OFR2 predicts that YNiSi [P-6m2, No. 187] (using the YAuSi cell parameters) has a magnetic moment per atom of 0.00 Bohr magnetons per atom.